1. PtPd4Se8 (space group R-3m), neutral point defect V_Pt, 52-atom supercell, referenced to the pure elements: hybrid DFT (HSE06) (remark: doubtful: it includes the strain energy of another functional's geometry) E_f 0.1 eV
2. Mn2IrCo3Ga2 (space group P-4m2), neutral point defect Ga_Ir, 32-atom supercell, referenced to the pure elements: PET-OMat-S (machine-learned potential) E_f 0.9 eV
3. VNb4O12 (space group P1), neutral point defect v_O (site 12 of 12), 34-atom supercell, referenced to the pure elements: DFT-PBEsol E_f 5.1 eV
4. double perovskite LiLa2ReO6, neutral point defect Li_La, 40-atom supercell, referenced to the pure elements: r2SCAN+D3(BJ) (remark: doubtful: it includes the strain energy of another functional's geometry) E_f 4.3 eV
5. ScNi4Au (space group F-43m), neutral Sc vacancy, 24-atom cell, from the pure elements: PET-OMat-S (machine-learned potential) E_f 4.7 eV
6. Mg2FeRh4Ge (space group P4/mmm), neutral Fe-on-Mg antisite (site 2 of 2), 32-atom cell, from the pure elements: DFT-PBEsol E_f 1.1 eV
7. L12 YPd3, neutral point defect V_Y, Pd-rich case, periodic cell with 32 atoms: MACE-MPA-0 (machine-learned potential) E_f 1.4 eV
8. Sc3Co2Ga (space group P4/mmm), neutral point defect V_Sc (13-fold site), 24-atom supercell, referenced to the pure elements: SevenNet-0 (machine-learned potential) E_f 2.5 eV